Simulation summary

r2SCAN gives Pt2PdNi3 in P4/mmm, No. 123 a net spin moment of 0.62 μB/atom.
r2SCAN predicts that SrRu2SiBi2 in P4/nmm, No. 129 (remark: the magnetic order is undecided) has a net spin moment of 0.03 μB/atom.
r2SCAN predicts that SiP2O7 in Pa-3 has a bulk modulus B of 138 GPa.
r2SCAN predicts that RhMn2O6 in P4_2/mnm, No. 136 has a bulk modulus B of 259 GPa.
r2SCAN+U+rVV10 predicts that VF4 in I4/mmm has a rigidity modulus of 48 GPa and a Young modulus of 111 GPa.
G0W0 with spin-orbit coupling predicts that Li3Y2InF12 in I41/a has a calculated VBM–CBM gap of 10.40 eV.
r2SCAN gives V2NbC2 in R-3m, No. 166 a rigidity modulus of 132 GPa and a Young modulus of 335 GPa.
r2SCAN+rVV10 gives RhAg2SiSe5 in I4/mmm, No. 139 a formation energy from the elements of -0.13 eV/atom.
a test of r2SCAN+U's magnetic order (no splitting calculated) predicts that Mn2Ca3Si4O14 in C2/c, No. 15 (remark: not an altermagnet) has an average altermagnetic spin splitting (HSE06) of 0.000 eV.
r2SCAN+rVV10 gives V2In2Te5 in P-3m1, No. 164 a formation energy from the elements of -0.52 eV/atom.
r2SCAN+U gives Ru3TiO6 in P-1, No. 2 a formation energy from the elements of -1.68 eV/atom.
r2SCAN gives Gd3O4 in P-3m1, No. 164 a volumetric mass density of 8.30 g cm⁻³, an energy relative to the most stable decomposition products of 37 meV per atom, a cohesion energy of 6.85 eV/atom and a DOS at EF of 0.03 per eV per atom.
Experimentally, SnZnP2 (chalcopyrite, I-42d) has a density of 4.52 g/cm³ (298 K, X-ray). r2SCAN+rVV10 predicts that SnZnP2 in P-4m2, No. 115 has a volumetric mass density of 4.57 g cm⁻³, an energy relative to the most stable decomposition products of -30 meV per atom and a cohesion energy of 3.32 eV/atom.
derived from r2SCAN and from the RPA on the volume (on r2SCAN's orbitals) predicts that AgCsI2 in Cmcm, No. 63 has a relative shrinkage in the random-phase approximation (RPA) of 4.0 %.
r2SCAN+rVV10 gives Sc2SiSe5 in Fddd, No. 70 a net spin moment of 0.00 μB/atom.
r2SCAN+rVV10 predicts that SnScSbS5 in P2_1/m, No. 11 has a volume of 25.8 A^3/atom.
r2SCAN+rVV10 gives PON in I2_12_12_1, No. 24 a net spin moment of 0.00 μB/atom.
r2SCAN+U predicts that TiCuO3 in P-1, No. 2 has a formation energy from the elements of -2.26 eV/atom.
r2SCAN+rVV10 predicts that SnBe4S4 in P3m1, No. 156 has a formation energy from the elements of -1.06 eV/atom.
Experimentally, Li2S (Fm-3m) has a formation enthalpy of -441.4 kJ/mol (298.15 K) and a cohesive energy of 3.59 eV per atom (heats of formation). the RPA on formation and cohesion (on r2SCAN's orbitals) gives antifluorite Li2S a RPA energy of formation ΔEf of -1.55 eV/atom and a RPA cohesive energy of 3.41 eV/atom.
r2SCAN gives FeGaB in I41/amd a volume of 10.9 A^3/atom.
r2SCAN gives the (10-11) surface of Mn4WNb in P6_3mc, No. 186 a specific surface energy of 2.49 J/m^2.
As measured, CdO (Fm-3m) has a density of 8.15 g/cm³ (293 K, crystalline) and a cohesive energy of 148 kcal/mol. r2SCAN predicts that rock-salt CdO has a volumetric mass density of 8.18 g cm⁻³ and a cohesion energy of 3.21 eV/atom.
r2SCAN+U gives the (110) surface of CuLuO3 in Cmc2_1, No. 36 a specific surface energy of 1.04 J/m^2.
r2SCAN gives the (001) surface of Ni4NaO8 in C2/m, No. 12 (remark: may be polar) a specific surface energy of 0.49 J/m^2.
PBEsol+DMFT at 600 K with a fixed double counting, paramagnetic gives V2Zn3N5 in Cmc2_1, No. 36 (double counting: fixed, bands: pbesol, kelvin: 600) a charge gap of the paramagnetic DMFT solution of 0.0 eV, a DMFT mass renormalization of 1.30, a coefficient of the T-linear electronic heat capacity per formula unit in DMFT of 14.4 mJ/(mol K²), a maximum persistent local magnetic moment along one axis in the paramagnetic state (DMFT) of 0.32 Bohr magnetons and a largest DMFT instantaneous local moment m_inst along the spin quantisation axis of 1.64 Bohr magnetons.
r2SCAN predicts that the (100) surface of PdGeO4 in Cmmm, No. 65 has an electron work function of 7.01 eV.
HSE06 predicts that AlAu3O4 in P-1, No. 2 has a calculated VBM–CBM gap of 0.44 eV.
rev-vdW-DF2 gives BiAg3Cl7 in Cm, No. 8 a formation energy from the elements of -0.71 eV/atom.
r2SCAN+rVV10 predicts that BiFe in C2/m, No. 12 has a formation energy from the elements of 0.08 eV/atom.
r2SCAN+DMFT at 600 K with a fixed double counting, paramagnetic gives ordered Hf0.5Zr0.5Mn2 in R3m, No. 160 (double counting: fixed, bands: r2scan, kelvin: 600) a charge gap of the paramagnetic DMFT solution of 0.0 eV and a largest DMFT instantaneous local moment m_inst along the spin quantisation axis of 2.39 Bohr magnetons.
As measured, GeO2 (P42/mnm) has a density of 6.239 g/cm³ (tetragonal, 298 K). SCAN gives tetragonal GeO2 a volumetric mass density of 6.20 g cm⁻³.